Computed values

compound & symmetry & system & functional & result & experiment \\
\hline
Pd3Se8 (palladium selenide) & #1 & - & r2SCAN & volume 26 Å³ per atom & - \\
MgMn6Ge6 (magnesium manganese germanide) & #65 & - & r2SCAN & bulk modulus 72 GPa & - \\
LuTi2N2 (lutetium titanium nitride) & #71 & (011) surface plane & PBEsol & work function 3.6 eV & - \\
Ca2Ag2InV3O12 & Cc & - & r2SCAN & bulk modulus 82 GPa & - \\
Sr7Bi2Sn23O32 & P1 & (2-10) surface & r2SCAN & surface energy 0.4 J/m² & - \\
Lu2Te3 (lutetium(III) telluride) & #70 & - & r2SCAN & density 7.31 g/cm³; cohesive energy 4.65 eV/atom & density = 7.8 g/cm³ \\
CaPdO2 (calcium palladium oxide) & #12 & - & a learned potential, on a structure that the potential relaxed and DFT didn't & volume by a learned potential, on a structure that it relaxed and DFT didn't 12.92 Å³ per atom; formation energy by a learned potential, on a structure that it relaxed and DFT didn't -1.915 eV per atom; energy above rivals by a learned potential, on a structure that it relaxed and DFT didn't 86 meV per atom & - \\
Ni6V2O9 (nickel vanadium oxide) & #163 & (2-1-14) surface plane & r2SCAN & ionization potential 3.6 eV & - \\